alpha-cristobalite SiO2 (101) surface, single silanol coverage 4.9 /nm², reaction O-Zr(NMe2)3* + O3 → O-Zr(NMe2)2(NMeCH2-OOOH)* (oxidant's insertion; following O-H* + Zr(NMe2)4 → O-Zr(NMe2)3* + HNMe2; the grafted Zr is bonded to one O and one OH of the surface), 1.63 nm² supercell / r2SCAN+rVV10 (remark: an electron probably moves on adsorption; its electronic state is in doubt; the starting surface has a lower form; the surface has already gained unpaired spins) / zero-point energy correction to the adsorption energy before reaction 0.06 eV